{"compound": "Hg1 Mg3 Se8 Zn4", "space_group": "P3m1, #156", "method": "r2SCAN meta-GGA", "hole mass (harmonic mean over directions) [m_e]": 0.413}
{"compound": "Ag5Al", "space_group": "P4/mmm", "system": "+1.5% uniaxial strain along [100]", "method": "PET-OMAD-S (machine-learned potential)", "volume [Å³/atom]": 16.4}